DFT results

## ZrTaRu2 (P4/mmm)
WC results
electronic density of states near the Fermi level (within about 0.2 eV): 0.857 states/eV per atom
average vF: 3.641 10⁵ m/s

## Cu2 Mn1 O1 Se3 Sn1 (Cm)
r²SCAN results
avg. NN distance at the O site (4 neighbors): 2.060 angstrom

## Re1 S3 Se1 Ti1 (P3m1)
optB88-vdW results
magnetic moment per atom: 0.10 Bohr magnetons per atom

## wurtzite MgSe (P63mc), +3.6% biaxial strain in the (11-20) plane, other dimensions held
mBJ results
calculated Eg: 3.68 eV
experiment: unstrained MgSe (zincblende, F-43m): band gap = 4.0 eV

## Ba1 Bi1 Br1 Mg1 (R-3m)
HSE06 results
calculated Eg: 1.68 eV

## Lu2 Rh1 Zr1 (P4/mmm)
r²SCAN results
remark: doubtful
lowest zone-center optical phonon frequency (negative if imaginary): 69.84 cm-1

## HfZr2TiO8 (P-42m), -1% biaxial strain in the (100) plane
RS-DDH results
calculated direct gap Eg,dir: 5.444 eV

## Ge1 Ir2 Sb1 (Pmc21)
SOGGA11 results
enthalpy of formation: -0.35 eV/atom